DFT-PBE predicts that Ga₄Al₂AsN₃P₂ (space group C2) has an energy of mixing from Ga2AlAs2P and Ga2AlN2P in the I-4m2 structure of 88.55 meV/atom.

PBEsol+D3(BJ) gives Ga₄Al₂As₃NP₂ (space group C2) (remark: doubtful: it includes the strain energy of another functional's geometry) an energy of mixing from Ga2AlAs2P and Ga2AlN2P in the I-4m2 structure of 44.44 meV/atom.